Computed values

scalar-relativistic MP2 gives an isolated pair of neutral Ne and Ca atoms (lowest electronic state found, relative to the separate atoms) (remark: not checked against measurements) an interaction energy (0.9 Å apart) of 71.86 eV, an interaction energy (1 Å apart) of 49.92 eV, an interaction energy (1.1 Å apart) of 34.87 eV, an interaction energy (1.2 Å apart) of 23.94 eV, an interaction energy (1.3 Å apart) of 16.13 eV and an interaction energy (1.4 Å apart) of 10.72 eV.